{"formula": "BaAlGa2Si", "sg": "I4mm", "xc": "HSE06", "shear sound speed (polycrystalline) [km/s]": 2.612, "Debye characteristic temperature from elastic data [K]": 307.0}
{"formula": "tetragonal Ru4Ni2Al5Ga", "sg": "I4/mmm", "xc": "PBEsol", "shear sound speed (polycrystalline) [km/s]": 3.684, "Debye characteristic temperature from elastic data [K]": 522.4}
{"formula": "BaEu4Mg", "sg": "P4/mmm", "xc": "PBEsol", "shear sound speed (polycrystalline) [km/s]": 1.433, "Debye characteristic temperature from elastic data [K]": 139.9}
{"formula": "tetragonal Zr2Ti4CuAgN2", "sg": "I4/mmm", "xc": "PBEsol", "shear sound speed (polycrystalline) [km/s]": 3.731, "Debye characteristic temperature from elastic data [K]": 505.4}
{"formula": "triclinic SiCO4", "sg": "P1", "xc": "MACE-MPA-0 (machine-learned potential)", "shear sound speed (polycrystalline) [km/s]": 3.965, "Debye characteristic temperature from elastic data [K]": 565.0}
{"formula": "tetragonal Ti2Co3Al", "sg": "P4/mmm", "xc": "r2SCAN", "shear sound speed (polycrystalline) [km/s]": 3.861, "Debye characteristic temperature from elastic data [K]": 547.4}
{"formula": "tetragonal CoRuAu2", "sg": "I-4m2", "xc": "HSE06", "shear sound speed (polycrystalline) [km/s]": 1.859, "Debye characteristic temperature from elastic data [K]": 249.5}
{"formula": "Ag2LiAsTeSe3", "sg": "P1", "xc": "PBEsol", "shear sound speed (polycrystalline) [km/s]": 1.222, "Debye characteristic temperature from elastic data [K]": 140.8}
{"formula": "TaAu4", "sg": "C2/m", "xc": "PBEsol", "shear sound speed (polycrystalline) [km/s]": 1.232, "Debye characteristic temperature from elastic data [K]": 162.4}
{"formula": "monoclinic Sc6AsP2Se3", "sg": "C2/m", "xc": "PET-MAD-S 1.6 (machine-learned potential)", "shear sound speed (polycrystalline) [km/s]": 3.491, "Debye characteristic temperature from elastic data [K]": 425.9}
{"formula": "CaY2Pt2Au", "sg": "I4mm", "xc": "PET-MAD-S 1.6 (machine-learned potential)", "shear sound speed (polycrystalline) [km/s]": 1.785, "Debye characteristic temperature from elastic data [K]": 212.0}
{"formula": "trigonal Al3As2Sb", "sg": "P3m1", "xc": "PBEsol", "shear sound speed (polycrystalline) [km/s]": 2.984, "Debye characteristic temperature from elastic data [K]": 338.3}
{"formula": "tetragonal Na2MnSnS4", "sg": "I-4", "xc": "r2SCAN", "shear sound speed (polycrystalline) [km/s]": 1.755, "Debye characteristic temperature from elastic data [K]": 200.2}
{"formula": "BaSr5SO3Te2", "sg": "Cm", "xc": "PBEsol", "shear sound speed (polycrystalline) [km/s]": 2.201, "Debye characteristic temperature from elastic data [K]": 248.8}
{"formula": "monoclinic CrFeB8", "sg": "P2/m", "xc": "PET-OMAD-S (machine-learned potential)", "shear sound speed (polycrystalline) [km/s]": 6.813, "Debye characteristic temperature from elastic data [K]": 1163}
{"formula": "tetragonal ordered Hf0.5Zr0.5C", "sg": "P4/mmm", "xc": "PET-OMAD-S (machine-learned potential)", "shear sound speed (polycrystalline) [km/s]": 3.885, "Debye characteristic temperature from elastic data [K]": 552.2}